Simulation summary

rutile-type RuO2, under biaxial strain of -2.4% in the (001) plane
functional: PBEsol
lattice constant a: 4.355 Å
lattice constant c: 3.146 Å
density: 7.404 g/cm³
mean distance to the nearest neighbour: 1.902 Å
shortest distance from Ru to its first shell of neighbours: 1.902 Å
longest distance from Ru to its first shell of neighbours: 1.965 Å
observed: unstrained RuO2 (P42/mnm): density 7 g/cm³; unstrained RuO2 (tetragonal, P42/mnm): a = 4.51, c = 3.11 Å

α-MoSi2 (I4/mmm, tetragonal), under biaxial strain of +2% in the (110) plane
functional: PBE
lattice constant a: 3.237 Å
lattice constant c: 8.028 Å
density: 6.007 g/cm³
mean distance to the nearest neighbour: 2.615 Å
shortest distance from Si to its first shell of neighbours: 2.615 Å
longest distance from Si to its first shell of neighbours: 2.697 Å
observed: unstrained MoSi2 (C11b, I4/mmm): a = 3.2, c = 7.86 Å; unstrained MoSi2 (I4/mmm): density 6.3 g/cm³ (theoretical (full) density)

tetragonal Cu2Au (I4/mmm, tetragonal), -0.5% strain applied along the [110] axis
functional: PBEsol
lattice constant a: 3.035 Å
lattice constant c: 8.633 Å
density: 13.53 g/cm³
mean distance to the nearest neighbour: 2.529 Å
shortest distance from Cu to its first shell of neighbours: 2.475 Å
longest distance from Cu to its first shell of neighbours: 3.077 Å

orthorhombic FeScSi3 (Cmmm, orthorhombic)
functional: PBE
lattice constant a: 3.862 Å
lattice constant b: 20.86 Å
lattice constant c: 3.855 Å